Within PBEsol, a neutral H interstitial in Ta2RuCoSi2 (R-3m) (24-atom cell, from the pure elements) is found to have a formation energy E_f of -0.21 eV.

Within LDA, a V_Te[0] center (4-fold site) in RuFeTe₄ (P2/m, no. 10) (24-atom cell, from the pure elements) (remark: doubtful: it includes the strain energy of another functional's geometry) is found to have a formation energy E_f of 4.03 eV.

Within HSE06+D3(BJ), a Liᵢ[0] center in Sn₄S₄Se₃Te (Pm, no. 6) (24-atom cell, from the pure elements) (remark: doubtful: it includes the strain energy of another functional's geometry) is found to have a formation energy E_f of -1.99 eV.

Within HSE06, a neutral Br-on-As antisite in Zn3AsBr2I (Pm) (28-atom cell, from the pure elements) (remark: doubtful: it includes the strain energy of another functional's geometry) is found to have a formation energy E_f of 1.36 eV.